Simulation summary

Q: What does r2SCAN meta-GGA give for LaScSe3 (space group Pnma)?
A: The D_calc is 5.38 g cm⁻³, the decomposition energy ΔEd (compound minus competing phases) is -10 meV atom⁻¹ and the E_coh per atom is 5.29 eV per atom.

Task: estimate the r2SCAN meta-GGA result for Li3PdH4 (space group P-6m2).
Answer: D_calc 3.19 g cm⁻³, decomposition energy ΔEd (compound minus competing phases) 83 meV atom⁻¹, E_coh per atom 2.62 eV per atom and density of states at the Fermi energy 0.05 per eV per atom

Task: estimate the r2SCAN meta-GGA result for orthorhombic In2SbO5 (space group Cmcm).
Answer: D_calc 6.12 g cm⁻³, E_coh per atom 4.28 eV per atom and density of states at the Fermi energy 0.092 per eV per atom

Task: estimate the r2SCAN meta-GGA result for cubic Li2Pt3B (space group P4332).
Answer: D_calc 12.95 g cm⁻³, decomposition energy ΔEd (compound minus competing phases) -3 meV atom⁻¹, E_coh per atom 5.00 eV per atom and density of states at the Fermi energy 0.30 per eV per atom